rev-vdW-DF2 predicts that the elementary step MoO2Br2* → MoOBr2* + O* on C2H5-covered Mo(110) with 3.6 preadsorbed C2H5 per nm² (simulation cell of 1.12 nm² in the surface plane) (remark: the layer rearranges into a higher form than its reference, and a lower one may exist) has a Mo-O bond length in the transition state (breaking bond) of 2.72 Å, a magnitude of the imaginary vibrational wavenumber at the saddle point, slab kept rigid of 63 cm⁻¹ and a q_Bader(ads) at the TS of -2.23 e.
rev-vdW-DF2 gives bond scission in MoO(H2O)N* to give MoON* and H2O* on a β-Mo2N(001) slab terminated by Mo and N atoms a Mo-O bond length in the transition state (breaking bond) of 2.84 Å, a magnitude of the imaginary vibrational wavenumber at the saddle point, slab kept rigid of 135 cm⁻¹, a q_Bader(ads) at the TS of -1.07 e and a ΔZPE‡ (forward) of -0.04 eV.
rev-vdW-DF2 predicts that splitting of chemisorbed MoO2 into adsorbed MoO and an oxygen adatom on Si-terminated Mo3Si(110) has a Mo-O bond length in the transition state (breaking bond) of 2.89 Å, a magnitude of the imaginary vibrational wavenumber at the saddle point, slab kept rigid of 52 cm⁻¹, a q_Bader(ads) at the TS of -1.98 e and a ΔZPE‡ (forward) of -0.02 eV.
rev-vdW-DF2 gives the reaction Mo(OH)* + H* → Mo* + H2O* on Si-terminated hexagonal MoSi2(10-11) (remark: the saddle is only one stage's, and another may be higher; DFT didn't follow the whole path) a Mo-O bond length in the transition state (breaking bond) of 2.13 Å, an O-H bond length in the transition state (forming bond) of 1.36 Å, a magnitude of the imaginary vibrational wavenumber at the saddle point, slab kept rigid of 1296 cm⁻¹, a q_Bader(ads) at the TS of -0.10 e and a ΔZPE‡ (forward) of -0.03 eV.